Calculated properties

Compound & System & Method & Ge–F Wiberg bond index & Ge–OH Wiberg bond index (min) & WBI_max(Ge–OH) \\
\hline
aqueous [GeF(OH)5]²⁻ & octahedral, singlet & ωB97M-V/SMD//B3LYP-D4 with no outer waters & 0.44 & 0.54 & 0.57 \\